r²SCAN gives Sb replacing Sn (Sb_Sn) (site 1 of 2) in CdSn3Te4 [P4/mmm] (1 in 12) a substitution energy of 0.76 eV.
PET-OMat-S (machine-learned potential) predicts that AgMnZn(1 1 0) [P4/nmm] (7.9 Å film) has a γ_surf of 1.31 J/m^2.